DFT results

compound	symmetry	case	method	remark	result
near-interface O vacancy in Al₂SiO₅/GaN(0001)	-	3.0 Å into the amorphous Al2SiO5 from interface 1, the Ga face, (0001), of GaN against Al2SiO5, total charge 0, reaction: the O vacancy + H2 → 2 H on its cations	RPBE + transition-state theory with a kT/h prefactor	one path at one site in one model; may include a change elsewhere in the stack; not checked against measurements	order of magnitude, log10(k/s⁻¹), of the forward rate with zero-point vibrational energy correction at 125 °C 1.3; order of magnitude, log10(k/s⁻¹), of the forward rate with zero-point vibrational energy correction at 400 °C 6.3; log10 k_−1 (k_−1 in s⁻¹, reverse step, ZPE-corrected) at 125 °C -2.8; log10 k_−1 (k_−1 in s⁻¹, reverse step, ZPE-corrected) at 400 °C 3.9
wurtzite GaN	P63mc	Be on Ga's site next to Ca on Ga's site, net spin 1 μB at charge +1 and 0 μB at charge 0	DFT-r2SCAN	one charge would lose its carrier to a band; such values missed their lab check	ħΩ (charge +1, +1/0 configuration coordinate) 42 meV; Franck–Condon relaxation energy in charge state 0 after a vertical transition from charge state +1 0.94 eV; Huang–Rhys S of the final charge state 0 after a vertical transition at the geometry of charge state +1 21; ħΩ (charge 0, +1/0 configuration coordinate) 42 meV; 0 K emission peak width (FWHM) for capture of a CBM electron by the +1 charge state 0.54 eV